Calculated properties

AlCo2Li in I4/mmm
functional: DFT-r2SCAN
E_f: -0.1 eV/atom

KRh8Sb5 in P4/mmm
functional: DFT-r2SCAN
shear modulus G: 37 GPa
modulus of elasticity in tension: 95 GPa

KSi4Y3 in Pmmn
functional: DFT-r2SCAN
D_calc: 3.66 g/cm^3
energy relative to the most stable decomposition products: 45 meV per atom
atomisation energy per atom: 4.65 eV/atom
electronic DOS g(E_F): 0.46 per eV per atom

Li2ZnSiS4 in Pmn21, (010) surface
functional: HSE06, as a correction to r2SCAN+rVV10
HSE06 ionization potential of the most stable surface: 6.30 eV
electron affinity χ calculated with HSE06: 2.16 eV

PbI2 in I41/amd
functional: r2SCAN+rVV10
net magnetic moment μ: 0.0 Bohr magnetons per atom

Ca15O48RuSn16 in R3
functional: the Bethe-Salpeter equation (on r2SCAN's bands)
BSE-calculated electron–hole binding energy of the lowest-lying spin-singlet exciton: 1.543 eV
singlet–triplet exchange splitting of the lowest exciton: 519.1 meV

N3Pt2Ta4 in P63/mmc
functional: DFT-PBEsol
volume: 12 Å^3/atom

Ba2ZrSi2 in Ibam
functional: r2SCAN+rVV10
net magnetic moment μ: 0.0 Bohr magnetons per atom

GaN2Sc in Pna21
functional: DFT-r2SCAN
r2SCAN electronic dielectric constant: 5.87

Ac6AsS5 in P-3m1
functional: DFT-r2SCAN
shear modulus G: 38 GPa
modulus of elasticity in tension: 97 GPa

B4Bi3Br5 in R3
functional: r2SCAN+rVV10
D_calc: 5.46 g/cm^3
energy relative to the most stable decomposition products: 44 meV per atom
atomisation energy per atom: 3.76 eV/atom

S4TaV in Pmc21
functional: r2SCAN+rVV10
E_f: -1.1 eV/atom

As2Se3 in P21/c
functional: HSE06+D3
calculated band gap E_g: 1.7 eV
experiment: band gap = 2.1 eV (crystalline)

Cd4S5Zn in R3m, point defect Na_Cd
functional: the study of a defect (r2SCAN+rVV10, against HSE06's band edges, with one trapped carrier's self-interaction removed)
formation energy of the dopant with the Fermi level at midgap: 0.68 eV

Pt9Sc5Sn4Zn in I-4, point defect He_i
functional: DFT-r2SCAN
E_bind (single He interstitial): -0.93 eV
partial atomic volume of a single added He atom: 3.8 Å³
change in total cell magnetisation on addition of one helium atom: 0.00 μB

Br2Cd2Sb in P21/c
functional: DFT-HSE06
calculated band gap E_g: 1.5 eV

Ba9K2O4Sn3(010) slab in Cmmm
functional: DFT-r2SCAN
remark: on (010), N next to Ba, H to Ba, K and O
energy barrier for NH3 dissociation from the molecularly adsorbed state (r²SCAN): 0.10 eV
transition-state energy E_TS for dissociative adsorption of NH3 (r²SCAN): -0.57 eV

Al3Sr in P63/mmc
functional: DFT-r2SCAN
volume: 22 Å^3/atom

C2ScW in P63/mmc
functional: DFT-r2SCAN
volume: 11 Å^3/atom

Be3CdSe8Zn4 in P1
functional: DFT-r2SCAN
B_0: 67 GPa

CoNi3Pd2 in C2/m
functional: DFT-r2SCAN
shear modulus G: 70 GPa
modulus of elasticity in tension: 186 GPa

Ga3Ti(111) slab in Pm-3m
functional: RPBE
O adsorption energy (RPBE): -0.06 eV
H2O adsorption energy (RPBE): -0.26 eV
O adsorption energy minus H2O adsorption energy (RPBE): 0.20 eV

AcNaS2 in R-3m
functional: r2SCAN+rVV10, without spin-orbit coupling, at 300 K
electron density-of-states effective mass: 1.37 m_e
hole density-of-states effective mass: 6.81 m_e

Ta2NbRe2 in I4/mmm, (110) surface
functional: DFT-r2SCAN
work function: 4.7 eV

PdTl2 in I4/mcm
functional: DFT-PBEsol
D_calc: 13.15 g/cm^3
energy relative to the most stable decomposition products: -8 meV per atom
electronic DOS g(E_F): 0.40 per eV per atom

Mg4N2Na2P4SSrTh2 in I4/mmm
functional: r2SCAN+rVV10
volume: 21 Å^3/atom

rhombohedral YOF in R-3m
functional: r2SCAN+U ΔSCF, scaled to measurement
est. first 4f-to-5d transition energy of Ce(III) in absorption: 3.41 eV

gadolinium oxide in P63mc
functional: r2SCAN+rVV10
E_f: -3.7 eV/atom
experiment: Gd2O3 (Ia-3): formation enthalpy = -1819.6 kJ/mol (298.15 K)

B16Cu15IrS16Se16 in P1
functional: r2SCANh
net magnetic moment μ: 0.0 Bohr magnetons per atom

copper thiophosphate in Pmn21
functional: DFT-HSE06
E_f: -0.4 eV/atom

chalcopyrite zinc silicon arsenide in I-42d, point defect H_i
functional: the study of a defect (r2SCAN, against HSE06's band edges)
ΔH_f of the defect at E_F = E_VBM + E_g/2 in its most favorable growth limit: 1.92 eV

Li18Zr9AsN17 in P3m1, neutral N vacancy
functional: DFT-r2SCAN
vacancy-induced change in total magnetic moment: 0.00 μB